r2SCAN meta-GGA gives cleavage through a sheet of Ag on Mo sites in the (100) plane of Mo [Im-3m] (2.52 Ag per nm² or 1 per 4 primitive cells of the plane, neutral cell, cut between atomic planes 1.58 Å apart) (remark: r2SCAN probably overstates the clean faces' magnetism) an unrelaxed cleavage energy at full separation of 6.387 J/m².
r2SCAN meta-GGA predicts that decohesion between adjacent (10$\bar{1}$1) planes in hexagonal molybdenum silicide (MoSi$_{2}$) [P6$_{2}$22] (C40 structure, a cut that shares one atomic plane's atoms between the two sides, with Si outermost on both sides) (remark: r2SCAN probably overstates the clean faces' magnetism; treated as a metal, though r2SCAN gives it a small gap; this cut was chosen for its relaxed work, and a flat one may break fewer bonds) has a rigid decohesion energy at an opening of 0.15 Å of 0.160 J/m², a rigid decohesion energy at an opening of 0.3 Å of 0.547 J/m², a rigid decohesion energy at an opening of 0.45 Å of 1.050 J/m², a rigid decohesion energy at an opening of 0.55 Å of 1.410 J/m², a rigid decohesion energy at an opening of 0.6 Å of 1.590 J/m² and a rigid decohesion energy at an opening of 0.8 Å of 2.283 J/m².